{"compound": "C2H8BrN", "space_group": "#12", "method": "HSE06+D3", "average nearest-neighbor distance at the 2-coordinate Br site [angstrom]": 2.246}